{"formula": "HfPtSi", "sg": "Pnma", "case": "(110) surface, 10.0 Å film", "xc": "MACE-MPA-0 (machine-learned potential)", "γ_surf [J m-2]": 2.00}
{"formula": "monoclinic In2Ga3P5(0 1 0) surface", "sg": "Cm", "case": "4.0 Å film", "xc": "DFT-PBE", "γ_surf [J m-2]": 0.50}
{"formula": "TiSiO4", "sg": "Cmmm", "case": "(010) surface, 9.4 Å film", "xc": "PET-OMAD-S (machine-learned potential)", "γ_surf [J m-2]": 1.30}
{"formula": "HfNi2Sb", "sg": "P63/mmc", "case": "(10-10) surface, 11.0 Å film", "xc": "RPBE", "remark": "doubtful: it includes the strain energy of another functional's geometry", "γ_surf [J m-2]": 2.03}
{"formula": "BaCO3", "sg": "C2/m", "case": "(100) surface, 10.1 Å film", "xc": "DFT-PBEsol", "γ_surf [J m-2]": 0.36}
{"formula": "orthorhombic Si2CGe(1 0 0) surface", "sg": "Pmn21", "case": "8.6 Å film", "xc": "DFT-r2SCAN", "remark": "doubtful: it includes the strain energy of another functional's geometry", "γ_surf [J m-2]": 1.19}
{"formula": "trigonal MgCdSe2(11-20) surface", "sg": "P3m1", "case": "8.6 Å film", "xc": "AM05", "remark": "doubtful: it includes the strain energy of another functional's geometry", "γ_surf [J m-2]": 0.35}
{"formula": "t-lanthanum vanadate(1 1 0) surface", "case": "5.3 Å film", "xc": "PET-OMat-S (machine-learned potential)", "γ_surf [J m-2]": 0.58}